DFT results

Formula & Case & Functional & Remark & Passivation reaction energy (negative if exothermic) exchanging atoms with trigonal Se and grey As (Fermi level at mid-gap of GaAs) [eV] \\
\hline
an As dangling bond (backed by two Ga and one As) with Se in place of the As near the interface of Al2O3 on As-terminated GaAs(001) & 1.2 Å into the GaAs from interface 2, the lower As-terminated (001) face of GaAs against Al2O3 & r²SCAN & one site in one model; not checked against measurements & -0.28 \\